| Formula | Space group | Case | Theory | Remark | Result | measured |
|---|---|---|---|---|---|---|
| hexagonal BaNi2Si | P6_3/mmc, No. 194 | neutral Si vacancy (V(Si)), 32-atom host supercell | DFT-r2SCAN | - | mean radial shift ⟨Δr⟩ of the defect's first neighbours (negative if inward) -0.021 Å; largest displacement magnitude among host-lattice atoms 0.040 Å | - |
| orthorhombic Ge9C | Imm2, No. 44 | - | DFT-r2SCAN | - | V/N 20.3 Å³ per atom | - |
| (100) orthorhombic LaPdGaAl2 surface | Imm2, No. 44 | d_slab = 8.6 Å | HSE12s+SOC | - | DOS within ~0.2 eV of EF 0.579 states/eV per atom | - |
| rhombohedral PdPbF6 | R-3m, No. 166 | - | DFT-r2SCAN | doubtful | direction-averaged hole mass mh (harmonic mean) 2.378 m₀ | - |
| tetragonal CaB2C2 | I4/mcm, No. 140 | - | DFT-HSE06 | - | computed widest DOS gap near the Fermi level EF 1.002 eV; computed energy gap between occupied and unoccupied states 1.002 eV | - |
| (100) orthorhombic Ga2STe2 surface | Imm2, No. 44 | d_slab = 6.2 Å | HSEsol+SOC | - | computed bandgap energy 2.18 eV | - |
| Ga4As3Sb | Pmm2 | neutral As vacancy (site 1 of 2), 32-atom cell | DFT-HSE06 | - | computed widest DOS gap near the Fermi level EF 0.509 eV; computed energy gap between occupied and unoccupied states 0.000 eV | GaAs0.75Sb0.25 (alloy, F-43m): band gap 1.08 eV (film, 300 K, photoemission) |
| (001) tetragonal Ir5Rh4 surface | I4/mmm, No. 139 | d_slab = 3.8 Å | DFT-r2SCAN | - | average nearest-neighbour interatomic distance 2.563 Å; distance between the top and bottom atomic planes of the slab 2.160 Å; minimum distance between any two atoms 2.541 Å | - |
| Nb2CSSe | P3m1 | sheet, 2 layers | DFT (LDA) | doubtful | workfunction 5.27 eV | - |
| (110) tetragonal FePt4Pd4 surface | I4/mmm, No. 139 | d_slab = 11.6 Å | MS1 | doubtful: it includes the strain energy of another functional's geometry | surface energy γ 1.79 J m⁻² | - |
| monoclinic RuIr3 | C2/m, No. 12 | neutral Ir vacancy (V(Ir)) (site 1 of 3), 32-site supercell, μ_Ir at the Ir-rich limit | DFT-HSE06 | doubtful: it includes the strain energy of another functional's geometry | formation enthalpy 2.89 eV | - |
| (101) tetragonal Pt4PdZn5 surface | P4/mmm, No. 123 | d_slab = 11.2 Å | DFT-r2SCAN | - | average nearest-neighbour interatomic distance 2.592 Å; distance between the top and bottom atomic planes of the slab 10.60 Å; minimum distance between any two atoms 2.535 Å | - |
| TlGeF2Br | P21/m | sheet, 1 layer | TM | doubtful: the cell may not be fully relaxed | computed min. direct gap 2.973 eV | - |
| monoclinic Pt4SSe4Te3 | Pm, No. 6 | isolated sheet, 1L | HSE06+D3(BJ) | doubtful | electron affinity (EA) 4.23 eV | - |
| hexagonal Zr3PdAu2Zn3 | P-62m, No. 189 | neutral H interstitial defect (H(i)), pure-element reservoirs, 27-atom supercell | DFT (LDA) | doubtful: it includes the strain energy of another functional's geometry | formation enthalpy -0.51 eV | - |
| Y2PtGa8 | P4/mmm | neutral Pt vacancy, 44-atom cell, from the pure elements | SevenNet-0 (machine-learned potential) | - | formation enthalpy 2.20 eV | - |
| triclinic Co2CuPtNi3 | P-1, No. 2 | - | EAM (force field) | - | VRH shear modulus G 68.08 GPa; VRH-averaged elastic modulus E 182.0 GPa; highest zone-center phonon frequency of the computed cell 301.2 1/cm; formation energy referenced to the C2/m phases of Co2Pt2Ni3 and Co2Cu2Ni3 -13.11 meV per atom; polycrystalline Poisson's ratio ν (Hill average) 0.337; longitudinal acoustic velocity (polycrystalline average) 4.897 km/s | - |
| PtAg2Cu3 | Pmmm | (110) surface, 6.6 Å film | DFT-HSE06 | - | DOS within ~0.2 eV of EF 0.244 states/eV per atom | - |
| trigonal BaNiO2 | P3_121, No. 152 | - | DFT-r2SCAN | - | magnetization M 0.50 μB/atom | - |
| monoclinic BaSr3Zr4O12 | Pm, No. 6 | substitutional Sn impurity at the Zr site (Sn(Zr)) (site 1 of 2), 1 in every 8 substituted | B3LYP | - | computed widest DOS gap near the Fermi level EF 5.603 eV; computed energy gap between occupied and unoccupied states 5.603 eV | - |
| Fe8Pt | I4/mmm | - | DFT-PBEsol | - | length of lattice vector a 8.565 Å; lattice parameter c 2.861 Å; mass per unit volume 10.15 g/cc; average nearest-neighbour interatomic distance 2.415 Å; minimum distance between any two atoms 2.349 Å | - |
| HfFeIrGa | F-43m | (110) surface, 8.7 Å film | DFT-r2SCAN | - | average nearest-neighbour interatomic distance 2.611 Å; distance between the top and bottom atomic planes of the slab 6.850 Å; minimum distance between any two atoms 2.589 Å | - |
| FeGa | R-3m | Cd substituting for Ga (site 1 of 3), 1 in 13 | N12 | - | DOS within ~0.4 eV of EF 0.803 states/eV per atom; degree of spin polarisation around EF -38.22 %; total spin moment per cell 25.31 μ_B; max. atomic spin moment ms 2.190 μ_B | - |
| (110) tetragonal Nb3Ag2 surface | I4/mmm, No. 139 | d_slab = 4.7 Å | r2SCAN+D3(BJ) | - | DOS within ~0.2 eV of EF 0.805 states/eV per atom | - |
| orthorhombic Sc4In3N7 | Imm2, No. 44 | neutral In-on-Sc antisite (In(Sc)) (site 2 of 4), pure-element reservoirs, 28-atom supercell | PET-OMat-S (machine-learned potential) | - | formation enthalpy 4.28 eV | - |
| monoclinic CaMgVO4F | C2/c, No. 15 | substitutional Ag impurity at the Ca site (Ag(Ca)), 1 in every 4 substituted | DFT-r2SCAN | - | total spin moment per cell 1 μ_B; max. atomic spin moment ms 0.481 μ_B | - |
| (110) tetragonal Zr8Au surface | I4/mmm, No. 139 | d_slab = 13.5 Å | DFT-HSE06 | - | workfunction 3.74 eV | - |
| rhombohedral TaNiSi | R-3m, No. 166 | - | DFT-PBEsol | - | E_f -0.23 eV per atom | - |
| NbAg3 | Fm-3m | - | DFT-r2SCAN | - | B0 140 GPa | - |
| (100) tetragonal YTiIr2Al surface | I-4m2, No. 119 | d_slab = 8.0 Å | DFT-HSE06 | - | workfunction 3.70 eV | - |
| (110) monoclinic LaNb2O6 surface | C2/m, No. 12 | d_slab = 11.0 Å | DFT-PBEsol | - | DOS within ~0.2 eV of EF 0.226 states/eV per atom | - |
| trigonal TiWP2 | P-3m1, No. 164 | neutral Ti-on-W antisite (Ti(W)), 36-atom host supercell | DFT-r2SCAN | - | DOS within ~0.4 eV of EF 0.477 states/eV per atom | - |